Pb7 S2 Se4 Sn1 Te2 (space group I4/mmm, tetragonal) by PET-MAD-S 1.6 (machine-learned potential) (remark: doubtful: the cell and its end members may not have kept one structure) -> alloy formation enthalpy from the P4/mmm parent compounds Sn₄SSe₂Te and Pb₄SSe₂Te 8.087 meV atom⁻¹